Computed values

DFT-r2SCAN run on Cr on amorphous Al2O3 (remark: a learned potential made the glass; this method failed a lab check: effective work function on HfO₂) finished: effective work function = 4.186 eV
r2SCAN+rVV10 run on RbLaS2(0001) covered by HfSe2(0001) finished: work of separation per unit area = 0.26 J/m², shortest interatomic distance across the interface = 3.35 Å, interface dipole (ID) = 2.67 eV
r2SCAN with HSE06 band edges run on AuSb2 on Ge(001) (remark: this method failed its lab check) finished: electron barrier height = 0.63 eV, hole barrier height = 0.03 eV
DFT-r2SCAN run on ZrNi2Si2 on GaN(0001) finished: specific interfacial energy = 0.60 J/m²
a dielectric-dependent hybrid+SOC run on β-Al0.75In0.5Ga0.75O3/β-AlGaO3 heterojunction grown on β-Ga2O3(001) finished: electron barrier from β-Al0.75In0.5Ga0.75O3 into β-AlGaO3 = 0.813 eV, calculated band gap of β-Al0.75In0.5Ga0.75O3 = 4.990 eV, calculated band gap of β-AlGaO3 = 6.044 eV
r2SCAN+rVV10 run on ScNbO4(110) covered by HfSi(110) finished: shortest interatomic distance across the interface = 2.03 Å, interface dipole (ID) = 0.56 eV
r2SCAN+rVV10 run on TiN(001)/MgO(110) (remark: this method failed a lab check: a work of adhesion's change between two substrates) finished: interface separation energy = 1.28 J/m², adhesion energy Wad (capped at twice the metal's surface energy) = 1.28 J/m², contact angle = 106 °
r2SCAN with hybrid band edges run on amorphous AlO1.29N0.14/GaN insulator-semiconductor interface (remark: a learned potential made the glass; this method failed a lab check: barrier for electrons) finished: electron tunneling barrier = 2.302 eV
r2SCAN+rVV10 with HSE06 band edges run on CuPd(110) on ScPO4(100) (zircon structure) finished: electron barrier height = 2.37 eV
DFT-r2SCAN run on SiO2(amorphous)/HfO2(largely crystalline) with a layer of 50% Tm–50% Y mixed oxide (remark: a learned potential made the glass) finished: threshold-voltage change (ΔVTH) = -0.305 V, additional thickness = 2.562 Å, energy per cation relative to the crystalline oxide = 0.070 eV
HSE06+SOC run on AlSb/In0.4375Al0.5625Sb heterojunction grown on InAs0.8125Sb0.1875(110) finished: electron barrier from AlSb into In0.4375Al0.5625Sb = -0.160 eV, hole barrier from AlSb into In0.4375Al0.5625Sb = -0.356 eV, calculated band gap of AlSb = 1.542 eV, calculated band gap of In0.4375Al0.5625Sb = 1.026 eV
r2SCAN+rVV10 run on LiF(100) covered by rhombohedral MoS2(0001) finished: work of separation per unit area = 0.30 J/m², shortest interatomic distance across the interface = 2.97 Å, interface dipole (ID) = 0.12 eV